DFT results

cubic perovskite CsCaBr$_3$ by r²SCAN (remark: doubtful) => harmonic mean of the directional hole effective masses 1.390 m_0
Ge1 Pd1 Pt1 Si1 [Pm], ε$_{biax}$ = -1% in the (001) plane by GGA-PBEsol => a 5.586 Å, lattice parameter b 3.557 Å, unit cell dimension c 6.144 Å, density 10.94 g/cm³, average distance from each atom to its closest neighbor 2.443 Å, distance from platinum to the closest atom in its first coordination shell 2.408 Å
Ag5 Cu1 Sn2 [Pm] by DFT-LDA => DOS near E$_F$ (about ±0.2 eV) 0.263 states/eV per atom
Hf3 O8 Si1 [P2/m], at 4 gigapascals by HSE06@PBE => calculated E$_g$ (direct) 4.931 eV
LiSrV2O6 [Cmmm] by r²SCAN => largest on-site spin moment 0.580 Bohr magnetons
O4 Sb1 V1 [I4$_1$md] by PBE+U => a 6.624 Å, unit cell dimension c 6.311 Å
wurtzite CdO, (11-20) biaxial strain, ε$_∥$ = +3%, ε$_⊥$ = 0 by GGA-PBE => lowest Γ-point phonon frequency excluding acoustic modes (imaginary reported as negative) 51.93 cm^-1
Fe2 Si3 [P-4c2], ε_[100] = +1.5%, uniaxial by PET-OMAD-S (machine-learned potential) => E$_{strained}$ − E$_{unstrained}$ 0.465 meV per atom, σ (uniaxial, tension positive) 2.656 GPa
Si4 Ta3 Zr1 [Pm] by SCAN (remark: doubtful: it includes the strain energy of another functional's geometry) => E$_{form}$ -0.47 eV atom⁻¹
O6 Sn1 Ti2 [C2], ε$_{biax}$ = +2% in the (001) plane by r²SCAN (remark: doubtful) => harmonic mean of the directional hole effective masses 4.539 m_0
Ge3 Hf1 N8 Si2 [Pm] by GGA-PBE => electron band mass 0.36 m_0
CuPt-ordered In$_2$SbAs [R3m] by GGA-PBEsol => atomic volume 31.4 A^3/atom
Sr3InCoO6 [R-3c] by PBE+U => atomic volume 13.8 A^3/atom
Mo3 S8 W1 [Imm2], ε$_{biax}$ = -0.5% in the (010) plane by PBE+D3(BJ) => harmonic mean of the directional hole effective masses 0.715 m_0, E$_{strained}$ − E$_{unstrained}$ 0.915 meV per atom, average of the two in-plane principal stresses (tension taken as positive) -1.468 GPa
C1 Hf3 N2 [P2/m], ε$_{biax}$ = +1% in the (100) plane by GGA-PBEsol => atomic volume 11.8 A^3/atom
Co1 Ni3 Si4 [Pm] by r2SCAN+rVV10 => atomic volume 11.7 A^3/atom
Fe1 Te1 [Fm-3m] by GGA-PBEsol (remark: not the ground state) => DOS near E$_F$ (about ±0.2 eV) 2.166 states/eV per atom, mean Fermi speed 2.227 10⁵ m/s, spin polarization ratio near the Fermi energy -75.44 %, largest on-site spin moment 2.430 Bohr magnetons [experiment: Fe1 Te1 (P4/nmm): ordered moment = 2 μB (for Fe, approximate, slightly off-stoichiometric)]
ceria (CeO$_2$) by GGA-PBE => calculated band gap E$_g$ 1.86 eV [experiment: band gap = 3.2 eV (approximate value)]
Pt3 Si4 W1 [Pm] by GGA-PBE => atomic volume 15.3 A^3/atom
Se1 Te7 W4 [P3m1], ε_[1-100] = -3%, uniaxial by revTPSS => electron band mass 0.44 m_0
L12 NbRu$_3$ [Pm-3m], at 7.5 gigapascals by r²SCAN => C44 194.0 GPa, ν$_H$ 0.305, longitudinal wave velocity of the polycrystalline aggregate 6.696 km s⁻¹, speed of sound (shear waves, polycrystal) 3.547 km s⁻¹, Debye temperature (elastic) 486.6 K
Mo1 S2, two-dimensional (2D) nanosheet by GGA-PBEsol => electron band mass 0.45 m_0
Al6 Cu1 Pt2 [P-3m1] by r²SCAN => DOS near E$_F$ (about ±0.2 eV) 0.328 states/eV per atom
Al1 In1 P1 Sb1 [Pmm2] by GGA-PBE (remark: without LO-TO splitting) => ω$_{max}$(Γ) 347 cm^-1